Simulation summary

Compound & Symmetry & Case & Method & Result & measured \\
\hline
SrGeV2O8 & P-3 & - & CAM-B3LYP+SOC & calculated minimum vertical band gap 8.089 eV & - \\
GaScRb2Br6 & R-3 & - & vdW-DF3-opt1 & average volume per atom 32.8 Å^3/atom & - \\
W2ZrTiN4 & P3m1 & - & SCAN & calculated band gap 0.00 eV & - \\
Co4WTa & Cmmm & on the lattice of TaWMo4 & HSE12s & electronic DOS in a window of about ±0.2 eV centered on the Fermi energy 0.570 states/eV per atom; spin polarization P close to the Fermi level 0.30 %; maximum site-projected spin moment 2.124 μ_B & - \\
GaInScN3 & P3m1 & - & HSE06 hybrid DFT & calculated band gap 2.80 eV & - \\
cubic zirconium monophosphide & - & - & rSCAN & ΔE_f -1.53 eV per atom & - \\
Ga2InSbAs2 & Imm2 & - & HSE06 hybrid DFT & average volume per atom 26.7 Å^3/atom & - \\
SrCu2SiTe4 & I222 & - & PET-OMat-S (machine-learned potential) & ΔE_f -0.43 eV per atom & - \\
reidite (zirconium silicate) & - & - & PET-OMAD-S (machine-learned potential) & bulk modulus B 235 GPa & ZrSiO4 (zircon, I41/amd): bulk modulus = 227 GPa (single crystal, linear P-V fit, static compression XRD) \\
Mo4Ti3Ta & Pmmm & - & r2SCAN meta-GGA & ΔE_f -0.05 eV per atom & - \\
Ti3NbAl2N2 & P3m1 & - & r2SCAN meta-GGA & ρ 4.965 g cm⁻³; average nearest-neighbor distance 2.274 angstrom; lattice constant a 2.988 angstrom; lattice constant c 13.78 angstrom; mean distance between the niobium site and the 3 closest atoms 2.189 angstrom & - \\
Ga2Al4PNAs4 & Cm & - & PET-MAD-S 1.6 (machine-learned potential) & lowest q = 0 optical phonon frequency ν_opt (minus sign if imaginary) 82.56 cm⁻¹ & - \\